Calculated properties

[r2SCAN] Rb2MgCdF6 in Fm-3m, neutral native F interstitial, 30-atom cell: largest shift of a host atom = 0.807 Å